1. Ga5Al15O26 (R-3m, #166): r²SCAN ΔEf -2.87 eV atom⁻¹